Computed values

When Nb4Ga2BC (P-31m) is calculated with r2SCAN (remark: doubtful), the energy of mixing from Nb2GaC and Nb2GaB in the P63/mmc structure is -16.77 meV/atom.
We ran PBEsol on Nb12Ga6B5C (P-31m) (remark: doubtful) and found that its energy of mixing from Nb2GaC and Nb2GaB in the P63/mmc structure is -9.639 meV/atom.